Calculated properties

HSE06@PBE run on (100)-oriented As1 Ga2 In1 P2 surface (Imm2), 6.1 Å slab finished: E_vac − E_CBM = 4.41 eV
SCAN run on (010)-oriented Ge1 O4 Sn1 surface (P21/c), 9.3 Å slab finished: E_vac − E_CBM = 6.34 eV